DFT results

MgSc2Sn2 (P4/mbm, no. 127), (1 0 0) facet, 7.4 Å film
functional: r2SCAN+rVV10
work function: 3.56 eV

YAlC (Cmcm), (110) surface, 6.5 Å film
functional: HSE06
work function: 3.10 eV

TiRu2Ni3Al4, (110) film, about 8 Å thick
functional: PBEsol
work function: 4.69 eV

Mn3P (Cmcm), (001) surface, 6.9 Å film
functional: r2SCAN
remark: not the ground state
work function: 3.76 eV

Sc3Pd2Zn (P4/mmm, no. 123), (1 1 0) facet, 7.0 Å film
functional: HSEsol
work function: 3.64 eV

SrNi4Ga2 (I4/mcm, no. 140), (1 0 1) facet, 13.1 Å film
functional: r2SCAN
work function: 3.37 eV

Y3CTe (Cmcm), (110) surface, 14.6 Å film
functional: LDA
work function: 3.17 eV

HfZrAsP (P-3m1, no. 164), (11-20) facet, 9.2 Å film
functional: PBEsol
work function: 3.98 eV